Calculated properties

compound  symmetry  system  theory  result
tetragonal sodium thorium molybdenum oxide Na4ThMo4O16  I41/a  (1 0 1) face  r2SCAN  valence band maximum below the vacuum level 7.19 eV
monoclinic ordered MgGe0.5Si0.5N2  Pc  -  HSE06  mean atomic volume 11.1 Å^3/atom